Task: estimate the harmonic transition-state theory on optB88-vdW//rev-vdW-DF2 result for the reaction Ru(tmm)(CO)3* → Ru(CH2C(CH)CH2)(CO)3* + H* on Ru(0001) precovered with 1.9 tmm per nm² (1.59 nm² cell, tmm: trimethylenemethane) (remark: the same calculation in rev-vdW-DF2 missed its lab check on clean surfaces' barriers; may be too fast, as any rise to the separated fragments isn't counted).
Answer: log10(kf/s⁻¹) at 200 °C 8.7, log10(kf/s⁻¹) at 300 °C 9.4, log10(kf/s⁻¹) at 400 °C 10.0 and log10 of the reactive sticking coefficient at 300 °C, neglecting site blocking by the layer 0.0

Task: estimate the r²SCAN+rVV10//rev-vdW-DF2 result for CH3C(CH2)NC(CH2)N adsorbed on Ni/Si-terminated NiSi(111) (remark: the same calculation in rev-vdW-DF2 missed its lab check).
Answer: formation energy relative to CH₄(g), NH₃(g) and H₂(g) 4.61 eV

Task: estimate the hybrid DFT (HSE06) result for Re on the Si site in α-silicon nitride (No. 159) (6c site, 4 nitrogen neighbours, average distance 1.74 Å, chemical potentials fixed at the pure-element values) (remark: an unsure finite-size correction; a hybrid suits this metal reservoir poorly; not checked against measurements).
Answer: defect formation energy ΔHD,q (q = -5, EF = EV) 31.65 eV

Task: estimate the PBEsol (partly with r²SCAN force constants) + T-matrix and Boltzmann transport result for As on the O site in magnesium oxide (MgO) (No. 225) (charge state +1, 2 unpaired electrons, free-carrier scattering neglected) (remark: the same calculation in r2SCAN missed its lab check on dopants that give free carriers; the defect's scattering is probably a little low; leaves out scattering by the defect's spin or reorientation).
Answer: defect density required to reduce the lattice thermal conductivity by 10% at room temperature 1.3e+19 per cm³ and defect density required to reduce the lattice thermal conductivity by 50% at room temperature 2e+20 per cm³

Q: What does scalar-relativistic CCSD(T) give for an isolated system of one neutral niobium atom and one neutral thallium atom (head-on approach along the lowest potential curve found, at the stated c.m. energy) (remark: not checked against measurements; lacks spin-orbit coupling, which matters here)?
A: The distance of closest approach r0 at E = 1 eV is 2.174 Å, the distance of closest approach r0 at E = 3 eV is 2.053 Å, the distance of closest approach r0 at E = 10 eV is 1.823 Å, the distance of closest approach r0 at E = 30 eV is 1.555 Å and the distance of closest approach r0 at E = 100 eV is 1.248 Å.

Q: What does PBE0-D3(BJ)//ωB97X-D3(BJ) give for the gas-phase dissociation RhMe(CO)4 → RhMe(CO)3 + CO (remark: not checked against measurements)?
A: The bond dissociation energy (BDE) at 0 K is 0.64 eV.

Task: estimate the HSE06 at r²SCAN's lattice result for a pair made of C on the O site and an interstitial Li atom in alpha-quartz silica (No. 154) (charge 0, C1 symmetry, local vibrational mode: the 2nd highest of 2 found about its light atoms, in a phonon gap) (remark: its lab check passed, but had no case like this; further local modes may be missing; may lie within the host's longitudinal optical band).
Answer: harm. freq. 906 cm⁻¹

Q: What does RPBE on r²SCAN+rVV10 geometries give for a ferroelectric Pca2_1 Hf₀.₅Zr₀.₅O₂(001) film sandwiched between W(110) electrodes under short-circuit conditions (8-cation-layer ordered-alloy film, bcc-W electrodes strained to the film lattice, monodomain, sharp interfaces, P relative to cubic fluorite, topmost cation layer fully substituted with Al, 1/2 O vacancies at the top interface per cation in that layer, P pointing away from the top electrode) (remark: not checked against measurements)?
A: The Φn(top interface) − Φn(stoichiometric top interface) is 0.75 eV.

Q: What does LAK on r²SCAN geometries give for a Ga atom (bonded to 5 O at 1.86 to 1.97 Å) in amorphous gallium zinc oxide with an atomic Ga:Zn ratio of 5:1 (melt-quench model no. 2, without defects) (remark: such values missed their lab check; a learned potential made the glass)?
A: The ⁷¹Ga quadrupolar coupling constant C_Q is -11.2 MHz.

Q: What does LAK ΔSCF on r²SCAN geometries give for an O atom (neighbours Zn at 1.86 Å (which has 3 O), Zn at 1.90 Å (4 O), Zn at 1.94 Å (4 O); 2.72 Å from the defect) at an O vacancy holding one H (charge -1; as H on metal; the missing O was bonded to 1 In, 1 Ga and 1 Zn; nearest metals Ga at 2.1 Å, Zn at 2.3 Å, Zn at 3.1 Å, In at 3.4 Å and Zn at 3.5 Å) in In-Ga-Zn oxide (amorphous, 1:3:6 metal atomic ratio) (remark: not checked against measurements; a learned potential made the glass; it may ionize in a larger cell; metals trap two of the electrons, and in HSE06 such forms are almost never as stable as charge +1; without the cell's charged background, about 0.2 eV higher per unit of positive charge)?
A: The O 1s core-level binding energy shift relative to the O average in the defect-free film is -0.18 eV.

Q: What does B2GP-PLYP-D3(BJ)//ωB97X-D3(BJ) give for the gas-phase dissociation Fe(C4H6)(CO)2 → Fe(CO)2 + 1,3-C4H6 (ligand: butadiene) (remark: not checked against measurements; a ground state's spin is unsure; spin-contaminated)?
A: The bond dissociation energy (BDE) at 0 K is 1.49 eV.

Task: estimate the ωB97M-V/SMD//B3LYP-D4 result for the rupture of the boron–oxygen bond of B(OH)₂–OSi(OH)₃, a molecular model of borosilicate glass, through H₃O⁺-mediated acid hydrolysis in water (1 further explicit water, etchant at 1 mol/L, associative path) (remark: this method missed its lab check; with so few waters the separated reactants lie too high, so the etchant seems too reactive).
Answer: ΔE_elec of the reactant complex vs. separated reactants -36.9 kJ mol⁻¹, ΔE_elec of TS1 (B-O formation) vs. separated reactants -5.4 kJ mol⁻¹, electronic energy of adduct IM1 with respect to the separated reactants -10.7 kJ mol⁻¹, relative electronic energy of TS2 (H transfer, separated reactants as zero) 15.4 kJ mol⁻¹, INT2 (adduct) electronic energy relative to infinitely separated reactants 14.6 kJ mol⁻¹ and ΔEel(TS3, B–O cleavage + H transfer) vs. separated reactants 19.5 kJ mol⁻¹

Task: estimate the optB88-vdW//rev-vdW-DF2 result for the reaction SiH2Cl2* → SiH2Cl* + Cl* on Si-terminated CoSi2(111) precovered with 16.1 Si per nm² (1.12 nm² cell) (remark: the same calculation in rev-vdW-DF2 missed its lab check on clean surfaces' barriers; the clean surface was searched harder than the layer; it binds differently on the clean surface).
Answer: change in transition-state energy from the clean surface, with both energies relative to the gas -0.13 eV

Q: What does r²SCAN+rVV10 give for zb-GaN:Sc with Sc on 33.3% of cation sites (unstressed, disorder represented by a single Ga₃₂Sc₁₆N₄₈ quasirandom cell) (remark: not checked against measurements)?
A: The total energy difference with respect to the wurtzite phase is 29.0 meV per formula unit.

Q: What does LAK on r²SCAN geometries give for an O atom (bonded to 1 Ga and 2 Zn; 3.97 Å from the defect) at an O vacancy (charge +2; the missing O was bonded to 1 Ga and 3 Zn; nearest metals Zn at 2.1 Å, Zn at 2.1 Å, Ga at 2.1 Å, Zn at 2.3 Å and Ga at 3.1 Å) in InGaZnO₄ in the amorphous phase (remark: such values missed their lab check; a learned potential made the glass)?
A: The ¹⁷O C_Q is 3.56 MHz.

Task: estimate the r²SCAN+rVV10 result for the clean α-MoO₃(010) surface with an adsorbed Ir_3 cluster (lowest total energy among the structures sampled, no cluster-surface reaction) (remark: this method missed its lab check).
Answer: energy gain per atom on clustering of isolated adatoms (positive if clustering is favorable) 0.43 eV, ΔE per atom relative to bulk metal 2.85 eV and per-atom atomization energy of the supported cluster, to free atoms and the bare surface 4.72 eV

Q: What does r²SCAN+rVV10 give for one Ag atom on free-standing monolayer h-BN with a four-atom hole (one N and its three neighbours) (at the transition state for passing through)?
A: The atom–sheet distance, measured from the sheet's mid-plane is 0.12 Å, the Ag Bader charge is 0.94 e, the Hirshfeld spin moment of Ag is 0.01 Bohr magnetons, the total spin moment of the cell is 1 Bohr magnetons, the shortest Ag–N interatomic distance is 1.97 Å and the shortest Ag–B interatomic distance is 2.46 Å.

Task: estimate the PW6B95-D3(BJ)//ωB97X-D3(BJ) result for the exchange reaction WOF₄(g) + AlH(CH₃)₂(g) → WH(O)F₃(g) + Al(CH₃)₂F(g) (remark: not checked against measurements).
Answer: ΔH_rxn at 298 K -63.2 kJ mol⁻¹

Task: estimate the rev-vdW-DF2 result for CO* on Mo(321) (cell cross-section 1.11 nm^2) (remark: the surface itself rearranges; at best metastable in rev-vdW-DF2; a forced packing, past saturation; lies above a mixture of thinner and denser layers in rev-vdW-DF2).
Answer: ΔE_ads per adsorbate (mean, 18.9 nm^-2, negative = exothermic) -1.12 eV

Q: What does r²SCAN-D4//ωB97X-D3(BJ) give for the dipolar dissociation (DD) channel e⁻ + As(SH)₂ → [SH]⁻ + [As(SH)]⁺ + e⁻ (gas phase) (remark: not checked against measurements)?
A: The thermodynamic threshold energy at 0 K is 8.59 eV.

Task: estimate the rev-vdW-DF2 result for SiH₄ surface species on a Mo₅Si₃(110) slab with silicon termination (remark: this method missed its lab check on binding energies; some starts fell apart, so it may be short-lived).
Answer: Gibbs adsorption energy within the harmonic approximation at 200 °C and 10 Pa 0.01 eV, Gibbs adsorption energy within the harmonic approximation at 300 °C and 10 Pa 0.24 eV and Gibbs adsorption energy within the harmonic approximation at 400 °C and 10 Pa 0.47 eV

Task: estimate the rev-vdW-DF2 result for B_Se in free-standing monolayer 2H-MoSe₂.
Answer: lowest-energy charge state for a mid-gap Fermi level -1 e

Task: estimate the HSE06-D3(BJ)//r²SCAN+rVV10 result for the reaction GaCl3(g) + H* → GaCl2* + HCl(g) (exchange with a surface group; the two bonds swap partners) at a surface Si atom on H-terminated Si(110) (periodic surface cell, 1.25 nm²) (remark: not checked against measurements; a higher saddle may lie on the way; other bonds change too).
Answer: forward reaction barrier from the adsorbed state 1.49 eV, ETS relative to separated reactants 0.78 eV, reverse reaction barrier relative to the adsorbed product state 0.96 eV and overall kinetic barrier for reaction and desorption (largest cumulative climb between any state and a later one) 1.49 eV

Q: What does PBEsol ΔSCF on r²SCAN+rVV10 geometries give for a Cl atom (in Cl3MoO; bonded to Mo) of reacted MoOCl4 (split into Cl3MoO (on Cu) and Cl (on Cu)) on pristine Cu(111) (surface coverage 1.14 nm⁻²) (remark: not checked against measurements; other products may be lower; a charge-transfer final state, so the main line may lie higher)?
A: The Cl 2p3/2 binding energy shift relative to Cl bonded to Mo in gas-phase MoOCl₄ (work function of the adsorbate-free surface added) is -3.07 eV.

Task: estimate the transition-state theory on r²SCAN+rVV10 result for the reaction Hf(NEtMe)4 → HfC12H32N4(H)* (in which the surface's O-H bond parts, with what it took from the surface in brackets; Hf(NEtMe)4 = tetrakis(ethylmethylamido)hafnium) at a full inhibitor layer of aniline (bound by aniline + OH* → C6H6N* + H2O; 4.2 per nm²), less one molecule per cell, on amorphous HfO2 with 6.7 OH per nm² (1.19 nm² cell, gas at 10 Pa) (remark: not checked against measurements; one patch of a glass that a learned potential made; with estimated vibrations).
Answer: log10 kr (reverse reaction, kr in s⁻¹) at 250 °C 10.4

Task: estimate the harmonic transition-state theory on r²SCAN+rVV10//rev-vdW-DF2 result for the reaction SiCl2CH3* → CH3* + SiCl2* on Si-terminated NbSi2(10-12) (remark: the same calculation in rev-vdW-DF2 missed its lab check on barriers).
Answer: log10(kf/s⁻¹) at 200 °C 1.5, log10(kf/s⁻¹) at 300 °C 3.4, log10(kf/s⁻¹) at 400 °C 4.7 and log10 of the backward rate constant in site⁻¹ s⁻¹ at 300 °C and unit coverages 2.7

Q: What does DFT-PBEsol give for La-doped tetragonal (P42/nmc) ZrO₂ with La on 12.5% of cation sites and compensating vacancies on 3.12% of O sites (unstressed, disorder represented by a single Zr₂₈La₄O₆₂ quasirandom cell) (remark: not checked against measurements)?
A: The pseudocubic short-axis length is 5.143 Å, the middle pseudocubic lattice parameter is 5.147 Å and the longest edge of the pseudocubic cell is 5.192 Å.

Task: estimate the ωB97X-D3(BJ) result for the transition state for the gas-phase abstraction reaction NiCl₂ + H → NiCl + HCl (on the doublet potential energy surface).
Answer: imaginary frequency ν‡ (absolute value) 441 cm⁻¹, bond length d_Ni–H of the additional bond between the two reacting species 1.43 Å, Mayer bond order of the extra nickel–hydrogen bond connecting the two reactant fragments 0.72, total Hirshfeld charge of the reactant 1 fragment -0.08 e and net spin population on the first reactant fragment 1.07

Task: estimate the hybrid DFT (HSE06) result for a P interstitial in zinc-blende indium phosphide (charge 0, spin 1/2, about Cs symmetry, nucleus: In with 4 P at 2.45 to 2.60 Å, 2.45 Å from the atom with the most spin).
Answer: atomic spin population (Voronoi partitioning) 0.008 electrons, s contribution to the site's PAW-sphere spin magnetisation -0.004 electrons, Np↑ − Np↓ in the atom's PAW sphere -0.009 electrons and d-orbital spin population in the atom's PAW sphere 0.013 electrons

Q: What does DFT (r2SCAN) give for an O atom (bonded to 3 In and 1 Ga at 1.89 to 2.36 Å) in amorphous In-Ga-Zn oxide (In:Ga:Zn = 2:2:1) (defect-free, quenched sample 3) (remark: such values missed their lab check; a learned potential made the glass)?
A: The ¹⁷O C_Q is 4.57 MHz and the quadrupole asymmetry parameter η is 0.20.

Q: What does r²SCAN+rVV10//rev-vdW-DF2 give for the surface reaction ScBr₃(ads) + AlI₂(ads) → AlBrI₂(ads) + ScBr₂(ads) on Al/Sc-terminated Al₃Sc(111) (remark: this method puts whole depositions too far uphill)?
A: The reaction energy at infinite separation of the adsorbed species is 0.75 eV.

Task: estimate the HISS result for oxygen interstitial defect in a-Ga-Zn-O, Ga/Zn = 1/5 (where the defect of charge 0 is a peroxide species, first O coordinated to Ga at 1.94 Å and Zn at 2.05 and 2.23 Å, second to Zn at 1.97 and 2.14 Å) (remark: a learned potential made the glass; not checked against measurements, and a related check on crystals missed; a single hole may be bound too weakly; one site in one model; a lower form of another sort isn't counted).
Answer: defect correlation energy U_eff -0.41 eV